{"compound": "GaMgSc", "space_group": "P31m", "system": "gallium-site cadmium (next to 6 Mg and 3 Sc), 1/9 substitution", "method": "DFT-HSE06", "substitution energy E_sub [eV]": 0.7}
{"compound": "Al3Ga4N5P2", "space_group": "Cm", "system": "gallium-site silicon (site 3 of 4), 1/8 substitution", "method": "PET-OMat-S (machine-learned potential)", "substitution energy E_sub [eV]": -0.3}
{"compound": "Al2AsInN2", "space_group": "Cm", "system": "nitrogen-site sulfur (site 1 of 4), 1/12 substitution", "method": "vdW-DF2", "remark": "doubtful: it includes the strain energy of another functional's geometry", "substitution energy E_sub [eV]": -0.7}
{"compound": "Au8BiCu4", "space_group": "C2/m", "system": "gold-site silver (14-fold site), 1/16 substitution", "method": "PET-OMat-S (machine-learned potential)", "substitution energy E_sub [eV]": 0.0}
{"compound": "chalcopyrite CuGaTe2", "space_group": "I-42d", "system": "Ge substituting for Te, 1 in 16", "method": "DFT-HSE06", "remark": "doubtful: it includes the strain energy of another functional's geometry", "substitution energy E_sub [eV]": 2.4}
{"compound": "O2Zn", "space_group": "Pa-3", "system": "zinc-site boron, 1/8 substitution", "method": "DFT (LDA)", "remark": "doubtful: it includes the strain energy of another functional's geometry", "substitution energy E_sub [eV]": 0.2}
{"compound": "antiferrodistortive O3SrTi", "system": "titanium-site gold, 1/8 substitution", "method": "DFT-PBEsol", "substitution energy E_sub [eV]": 10.7}
{"compound": "MgSnYb", "space_group": "P31m", "system": "tin-site gallium (next to 3 Mg and 6 Yb), 1/9 substitution", "method": "DFT-PBEsol", "substitution energy E_sub [eV]": 0.5}
{"compound": "La4AgZn3", "space_group": "P4/mmm", "system": "Y substituting for La (next to 4 Ag, 6 La and 4 Zn), 1 in 16", "method": "DFT-HSE06", "substitution energy E_sub [eV]": 0.0}
{"compound": "CuPt2S4", "space_group": "P2/m", "system": "copper-site cadmium, 1/4 substitution", "method": "PET-MAD-S 1.6 (machine-learned potential)", "substitution energy E_sub [eV]": -0.4}
{"compound": "CaInZn", "space_group": "Pnma", "system": "indium-site gallium, 1/8 substitution", "method": "DFT-r2SCAN", "substitution energy E_sub [eV]": 0.0}
{"compound": "six-layer hexagonal BaO3Ru", "system": "ruthenium-site manganese (site 2 of 2), 1/6 substitution", "method": "DFT-HSE06", "remark": "doubtful: it includes the strain energy of another functional's geometry", "substitution energy E_sub [eV]": -4.7}
{"compound": "α-B2Mo", "space_group": "P6/mmm", "system": "boron-site bromine, 1/16 substitution", "method": "WC", "substitution energy E_sub [eV]": 6.1}
{"compound": "AlIn7Sb8", "space_group": "P1", "system": "indium-site lead (site 7 of 7), 1/14 substitution", "method": "DFT-HSE06", "remark": "doubtful", "substitution energy E_sub [eV]": 1.2}
{"compound": "BaGe2In4", "space_group": "P4_2/mnm", "system": "germanium-site arsenic, 1/8 substitution", "method": "DFT-PBEsol", "remark": "doubtful", "substitution energy E_sub [eV]": -0.3}
{"compound": "Hf6NO", "space_group": "P-31c", "system": "P substituting for N, 1 in 4", "method": "DFT-PBEsol", "substitution energy E_sub [eV]": 2.5}
{"compound": "Mg2O4Si", "space_group": "P-3m1", "system": "magnesium-site rhodium (site 1 of 2), 1/12 substitution", "method": "SCAN+rVV10", "substitution energy E_sub [eV]": 6.5}
{"compound": "TaIr", "space_group": "Pmma", "system": "Cd substituting for Ir (site 2 of 2), 1 in 12", "method": "DFT-PBEsol", "substitution energy E_sub [eV]": 2.2}
{"compound": "shandite-type Pb2Pd3Se2", "system": "lead-site antimony (6-fold site), 1/8 substitution", "method": "TM", "remark": "doubtful: it includes the strain energy of another functional's geometry", "substitution energy E_sub [eV]": 0.4}
{"compound": "O5SiTiZn", "space_group": "Cc", "system": "silicon-site aluminum, 1/4 substitution", "method": "vdW-DF-cx", "remark": "doubtful: it includes the strain energy of another functional's geometry", "substitution energy E_sub [eV]": 2.3}
{"compound": "PRuY", "space_group": "P-62m", "system": "ruthenium-site nickel, 1/9 substitution", "method": "r²SCAN+rVV10", "substitution energy E_sub [eV]": 0.5}
{"compound": "Mo3S7SeTi", "space_group": "Pm", "system": "sulfur-site arsenic (site 6 of 7), 1/28 substitution", "method": "r²SCAN+D3(BJ)", "substitution energy E_sub [eV]": 2.3}
{"compound": "As2Cr3Fe3Ge", "space_group": "P31m", "system": "iron-site gold, 1/9 substitution", "method": "DFT-r2SCAN", "remark": "doubtful: it includes the strain energy of another functional's geometry", "substitution energy E_sub [eV]": -0.3}
{"compound": "O6Ra2SbSc", "space_group": "Fm-3m", "system": "scandium-site titanium, 1/4 substitution", "method": "DFT-r2SCAN", "substitution energy E_sub [eV]": 2.8}
{"compound": "Al2B3Ga3P8", "space_group": "P222", "system": "gallium-site germanium (site 2 of 2), 1/6 substitution", "method": "DFT-r2SCAN", "substitution energy E_sub [eV]": 1.6}
{"compound": "CoRuY2", "space_group": "P4/mmm", "system": "cobalt-site nickel, 1/8 substitution", "method": "DFT-PBEsol", "substitution energy E_sub [eV]": -0.7}
{"compound": "B2 MnNi", "space_group": "Pm-3m", "system": "nickel-site tantalum, 1/16 substitution", "method": "DFT-PBEsol", "substitution energy E_sub [eV]": 0.1}
{"compound": "GeIr2Mg4Si", "space_group": "P-6m2", "system": "germanium-site aluminum, 1/4 substitution", "method": "optPBE-vdW", "substitution energy E_sub [eV]": -0.3}
{"compound": "Cl15NiZr6", "space_group": "Im-3m", "system": "chlorine-site sulfur (site 1 of 2), 1/30 substitution", "method": "DFT-r2SCAN", "substitution energy E_sub [eV]": 0.8}
{"compound": "X1-Lu2O5Si", "system": "silicon-site gallium, 1/4 substitution", "method": "DFT-r2SCAN", "substitution energy E_sub [eV]": 5.6}
{"compound": "AlAsGa2Se3", "space_group": "Cm", "system": "aluminum-site mercury, 1/6 substitution", "method": "MACE-MPA-0 (machine-learned potential)", "substitution energy E_sub [eV]": 1.8}
{"compound": "MgNi4Ti", "space_group": "F-43m", "system": "nickel-site cobalt, 1/16 substitution", "method": "PET-OMat-S (machine-learned potential)", "substitution energy E_sub [eV]": 0.3}